First-principles data

At the r2SCAN+rVV10 level, the (001) surface of Ag2Al2Te3S [C2] (ending in Ag over Te, from the bulk band edges) shows a CBM depth below vacuum of 3.71 eV.
According to r2SCAN with HSE06 band edges, the Zn_Ge defect in chalcopyrite ZnGeAs2 [I-42d, #122] (in the growth limit that most favours this defect) (remark: further charges may be stable) has a defect formation energy E^f for a mid-gap Fermi level of 0.27 eV.
At the r2SCAN with HSE06 band edges level, K on Sn's site in rutile SnO2 [P42/mnm] (remark: further charges may be stable) shows a number of unpaired electrons (q = -2) of 1 and a number of unpaired electrons (q = -3) of 0.00.
According to r2SCAN with HSE06 band edges, Zr on La's site in La2SnS5 [Pbam] (in the growth that favours it most) (remark: further charges may be stable) has an energy of formation for net charge +1 with the electron chemical potential at the VBM of 0.51 eV.
According to RPA+ on r2SCAN's orbitals, interstitial arsenic diffusion in diamond-cubic Ge (+1 charge state) has a 3D migration barrier of 0.18 eV.
At the HSE06 level, the Te_Cd defect in orthorhombic Cd3TeS2 [Fdd2, #43] (Wyckoff site 16b, x = 0.02, y = 0.08, z = 0.51) shows an E(+/2+) - E_VBM of 0.42 eV, an E_CBM - E(+/2+) of 1.25 eV, an E(0/+) - E_VBM of 0.85 eV, an E_CBM - E(0/+) of 0.82 eV, an E(−/0) - E_VBM of 1.54 eV and an E_CBM - E(−/0) of 0.13 eV.
At the HSE06 level, the (001) surface of Zn2GaPN4 [I-4] (ending in half a plane of N over ZnGa, from the bulk band edges) shows a CBM depth below vacuum of 2.17 eV.
At the r2SCAN with HSE06 band edges level, the Co_Mg defect in orthorhombic PtPd2MgO6 [Cmmm, #65] shows a number of unpaired electrons (q = 0) of 3.
At the HSE06 level, the V_As defect in monoclinic CdSiAsP [Cc, #9] shows an E(−/0) - E_VBM of 0.70 eV, an E_CBM - E(−/0) of 1.11 eV, an E(2−/−) - E_VBM of 1.78 eV and an E_CBM - E(2−/−) of 0.04 eV.
At the r²SCAN level, the (103) face of tetragonal Au2V3 [I4/mmm, #139] (half a plane of V termination above V and Au) shows a γ_surf of 1.77 J/m^2.
According to HSE06, the N_Se defect in pyrite-type RuSe2 has an E(−/0) - E_VBM of 0.91 eV and an E_CBM - E(−/0) of 0.36 eV.
At the r2SCAN+rVV10 level, a random alloy of SnS0.625Te0.375 [Pnma] shows an average Sn–S bond length of 2.65 Å and an average Sn–Te bond length of 2.95 Å.
According to r2SCAN with HSE06 band edges, the H_i defect in beta-Mo2SmRbO8 has an E_ZPL (hole capture, initial charge 0) of 3.85 eV, an E_rel (h⁺ capture at q = 0) of 1.17 eV, a mean phonon energy of the q → q + 1 hole-capture transition with q = 0 of 76 meV, a classical activation barrier to radiationless hole capture at a centre of charge 0 of 1.54 eV, a luminescence band maximum for radiative capture of a hole by the defect with charge 0 of 2.68 eV and a photoluminescence linewidth at 300 K for recombination of a valence-band hole with the defect in charge state 0 of 0.74 eV.
According to r²SCAN, a dilute P solute in HfGe2 [Cmcm] (remark: it replaces Ge) has a solution energy referenced to the solute chemical potential at saturation of 1.33 eV and a ΔV on adding the solute of -1.3 Å³ per solute atom.
At the r²SCAN level, the (001) face of triclinic Ta2Mg2O7 [P-1, #2] (half a plane of O termination above O and Mg, from the bulk band edges) shows a CBM depth below vacuum of 3.41 eV.
According to r2SCAN+rVV10 with HSE06 band edges, the N_S defect in high-temperature GeS2 (Wyckoff position 4e (0.07, 0.17, 0.6), at the chemical potential limit most favorable to the defect) has an energy of formation for net charge +3 with the electron chemical potential at the VBM of 1.81 eV, an energy of formation for net charge +2 with the electron chemical potential at the VBM of 2.77 eV, an energy of formation for net charge 0 with the electron chemical potential at the VBM of 2.91 eV and an energy of formation for net charge -1 with the electron chemical potential at the VBM of 4.27 eV.